We ran r2SCAN on a Ga atom (bonded to 3 O and 1 H; to 4 O without the defect; 1.70 Å from the defect) at an O vacancy holding one H (charge -1; as H on metal; the missing O was bonded to 1 Ga and 2 Zn; nearest metals Zn at 1.8 Å, Zn at 2.5 Å, Ga at 2.7 Å, Zn at 3.4 Å and Ga at 3.8 Å) in underdense amorphous InGaZnO4 of density 5.53 g/cm³ (remark: such values missed their lab check; a learned potential made the glass; metals trap two of the electrons, and in HSE06 such forms are almost never as stable as charge +1) and found that its C_Q(⁷¹Ga) is 19.8 MHz and its electric-field-gradient (EFG) asymmetry η is 0.53.